[HSE06 ΔSCF on r²SCAN+rVV10 geometries] clean m-HfO2(-111), surface Hf atom (bonded to 6 O, and to O of the adsorbate; 1.3 Å below the adsorbate-free surface's top heavy atom; one of 2 alike) beside intact adsorbed Si(OEt)4, surface concentration Γ = 0.76 nm⁻² (remark: its lab check passed, but had no case like this; less sure for a transition metal in a compound): hafnium 4f7/2 core-electron binding energy shift (ΔCEBE) from the same level in the substrate = 0.24 eV